First-principles data

Compound, Space group, System, Functional, Difference in total cell magnetic moment (with minus without one interstitial Li atom) [μB]
MgHfSe3, Fddd, interstitial Li, r²SCAN+rVV10, 0.00